According to PBEsol+D3(BJ), I_{Se} in skippenite (Bi2Se2Te) [R-3m, #166] (1/14 substitution) (remark: doubtful: it includes the strain energy of another functional's geometry) has a substitutional energy of -0.09 eV.
At the MS1 level, Bi_{In} in L12 Ag3In (1/8 substitution) (remark: doubtful: it includes the strain energy of another functional's geometry) shows a substitutional energy of 0.69 eV.